GaHf3N5 [No. 12]
functional: DFT-r2SCAN
calculated density: 10.01 g/cm³
atomisation energy per atom: 6.62 eV/atom

Sr4ZnFeN4 [No. 12]
functional: DFT-r2SCAN
calculated density: 4.34 g/cm³
atomisation energy per atom: 3.96 eV/atom

Bi3InTe6 [No. 12]
functional: r2SCAN+rVV10
calculated density: 6.95 g/cm³
signed distance to the hull of all other phases (positive above): 19 meV/atom
atomisation energy per atom: 2.82 eV/atom

ZrO2 [Pbcn]
functional: DFT-r2SCAN
calculated density: 5.48 g/cm³
atomisation energy per atom: 7.49 eV/atom
measured: ZrO2 (phase not stated): density = 5.827 g/cm³, cohesive energy = 7.7 eV per atom (heat of atomization, solid oxide)

PdInF5 [No. 52]
functional: DFT-r2SCAN
calculated density: 5.31 g/cm³
signed distance to the hull of all other phases (positive above): 53 meV/atom
atomisation energy per atom: 3.71 eV/atom

CrNbO5 [No. 2]
functional: r2SCAN+U+rVV10
calculated density: 4.21 g/cm³
signed distance to the hull of all other phases (positive above): 96 meV/atom

ThHf2Fe9 [R-3m]
functional: DFT-r2SCAN
calculated density: 10.23 g/cm³
signed distance to the hull of all other phases (positive above): 5 meV/atom
atomisation energy per atom: 5.18 eV/atom
electronic density of states at the Fermi level N(EF): 0.55 per eV per atom

Sr2Fe3RuSi4 [No. 1]
functional: DFT-r2SCAN
calculated density: 5.27 g/cm³
signed distance to the hull of all other phases (positive above): 88 meV/atom
atomisation energy per atom: 4.63 eV/atom
electronic density of states at the Fermi level N(EF): 0.41 per eV per atom